Task: estimate the r²SCAN+rVV10 result for Ge(Ni) (site 1 of 3) in monoclinic MgNi2O4 (C2/m) (1 in every 8 substituted) (remark: doubtful: the average over energy may be far from the value at the Fermi level itself, and can even change the other way).
Answer: density of states within about 0.4 eV of the Fermi level 0.168 states/eV per atom